Computed values

Compound	System	Method	Remark	O 1s core-level binding energy shift relative to the O average in the defect-free film [eV]
amorphous Ga-Zn oxide (Ga:Zn = 2:1)	O atom (neighbours Ga at 1.79 Å (which has 4 O), Ga at 1.82 Å (5 O); 3.53 Å from the defect) at an O vacancy holding one H (charge -1; as H on metal; the missing O was bonded to 2 Ga and 2 Zn; nearest metals Ga at 1.1 Å, Ga at 1.7 Å, Zn at 2.5 Å, Ga at 3.2 Å and Zn at 3.4 Å)	LAK ΔSCF on r2SCAN geometries	not checked against measurements; a learned potential made the glass; metals trap two of the electrons, and in HSE06 such forms are almost never as stable as charge +1; includes a lasting rearrangement of the glass; without the cell's charged background, about 0.2 eV higher per unit of positive charge	-0.97